1. V2Zr in I4_1/amd, Hf-for-Zr substitution (Hf_Zr), 12.5% Hf-doped, under -1.2% (001) epitaxial strain: PBEsol electronic density of states near the Fermi level (within about 0.4 eV) 1.791 states/eV per atom
2. MoS3Se3W2 in Cm: PET-OMat-S+D3(BJ) (machine-learned potential) Voigt–Reuss–Hill shear modulus 36.24 GPa, E_VRH 89.67 GPa, ν_VRH 0.237
3. ordered CdSe0.5Te0.5 in P3m1, (11-20) slab, d_slab = 4.5 Å: PBE ionization potential 5.71 eV
4. Cu3Au-type Ni3Pt: LDA electronic density of states near the Fermi level (within about 0.2 eV) 1.755 states/eV per atom, spin polarization near E_F -64.16 %, largest local spin magnetic moment μ_spin 0.631 μB
5. rock salt MgSe, (110) slab, d_slab = 5.8 Å: LAK EA 4.08 eV
6. Co2AsSb in Cm, (010) surface, 5.5 Å film: r2SCAN (remark: doubtful: it includes the strain energy of another functional's geometry) E_surf 1.42 J/m²
7. Te in P3121, I substituting for Te, 1 in 27: WC (remark: doubtful: it includes the strain energy of another functional's geometry) substitution energy E_sub -0.02 eV
8. SSeSi in P3m1, isolated sheet, number of layers: 1: HSE03 computed bandgap 1.18 eV